Simulation summary

crystal  space group  system  theory  theoretical E_g [eV]
cupric telluride (CuTe)  No. 225  (110) surface plane, 5.7 Å thin film  PBE  0.00
thenardite (anhydrous sodium sulfate)  -  (010) surface plane, 12.2 Å thin film  LDA  4.28